DFT results

- a-HfO2 functionalized with OH at 6.7 groups/nm², surface Hf atom (bonded to 6 O and H, and to Si of the adsorbate; 1.6 Å below the adsorbate-free surface's top heavy atom) beside intact adsorbed SiH2, θ = 0.84 nm⁻²: PBEsol ΔSCF on r2SCAN+rVV10 geometries (remark: its lab check passed, but had no case like this; one small patch, and a learned potential made the glass; at best metastable, as a reacted form is lower; a bond of the surface opens; less sure for a transition metal in a compound) core-level Hf 4f7/2 binding-energy shift (relative to the substrate's own line) -0.41 eV
- dehydrated amorphous SiO2 with strained, exposed Si sites and 1.4 free OH/nm², Hf atom (bonded to 10 C and 2 Cl, and to O of the surface) of intact adsorbed HfCp2Cl2, θ = 0.69 nm⁻²: HSE06 ΔSCF on r2SCAN+rVV10 geometries (remark: not checked against measurements; one small patch, and a learned potential made the glass; the surface is metastable, as it has a lower form; less sure for a transition metal in a compound) core-level Hf 4f7/2 binding-energy shift (relative to Hf bonded to 2 Cl and 10 C in gaseous HfCp2Cl2) 0.91 eV
- chlorinated α-Al2O3(0001) (5.1 terminal Cl/nm², 5.1 bridging OH/nm²), Hf atom (in C9H24HfN3; bonded to 3 N, and to 2 Cl and O of the surface) of the adsorbed product of the step O-H* + Hf(NEtMe)4 → O-Hf(NEtMe)3* + HNEtMe, θ = 0.73 nm⁻²: HSE06 ΔSCF on r2SCAN+rVV10 geometries (remark: not checked against measurements; the product may have lower forms; less sure for a transition metal in a compound) core-level Hf 4f7/2 binding-energy shift (relative to Hf bonded to 4 N in gaseous Hf(NEtMe)4) 3.62 eV
- clean (100) surface of copper, Hf atom (bonded to 4 Cl, and to 5 Cu of the surface) of intact adsorbed HfCl4, θ = 0.99 nm⁻²: RPBE ΔSCF on r2SCAN+rVV10 geometries (remark: not checked against measurements; less sure for a transition metal in a compound) core-level Hf 4f7/2 binding-energy shift (relative to Hf bonded to 4 Cl in gaseous HfCl4, after adding the adsorbate-free surface's work function) -3.73 eV